| Crystal | Space group | Case | Theory | Remark | Top optical phonon [cm-1] |
|---|---|---|---|---|---|
| Ta₂AgLiO₆ | R3 | - | PBEsol | without LO-TO splitting | 900 |
| W₂Nb₃ | I4/mmm | - | PBEsol | without LO-TO splitting | 249 |
| Au2Al | P21/m | - | PET-OMAD-S (machine-learned potential) | without LO-TO splitting | 293 |
| Pd₂Ti | I4/mmm | +3% uniaxial strain along [100] | LDA | without LO-TO splitting | 220 |
| PtPdNi4 | F-43m | - | PBEsol | without LO-TO splitting | 411 |
| GaBiSeO₆ | P312 | - | r2SCAN | without LO-TO splitting | 697 |
| MgCdZn2S4 | P-42m | +2% biaxial strain in the (001) plane | HSE06 | without LO-TO splitting | 340 |
| ordered Sn₀.₃₇₅Ge₀.₆₂₅ | Cm | - | GFN1-xTB (tight binding) | without LO-TO splitting | 251 |
| Ca3AlO | Pm-3m | -0.5% uniaxial strain along [110] | MACE-MPA-0 (machine-learned potential) | without LO-TO splitting | 263 |
| AlLa₂Te | Cmcm | on the lattice of La2InTe | PBEsol | without LO-TO splitting | 260 |
| Co2AlSi2 | P-3m1 | +2% biaxial strain in the (0001) plane | r2SCAN | without LO-TO splitting | 447 |
| CsPbBr₃ (caesium lead bromide) | R3̄c | +3% biaxial strain in the (0001) plane | r2SCAN | without LO-TO splitting | 151 |
| ordered AlAs₀.₆₂₅Sb₀.₃₇₅ | R3m | - | PET-OMAD-S (machine-learned potential) | without LO-TO splitting | 364 |
| ZrZnIn₂N₄ | Pm | - | MACE-MPA-0 (machine-learned potential) | without LO-TO splitting | 599 |
| SrAl₂O₄ (strontium monoaluminate) | Pnma | at 10 GPa | PBEsol | without LO-TO splitting | 783 |
| NiMg₂N₂ | C2/m | - | r2SCAN | without LO-TO splitting | 735 |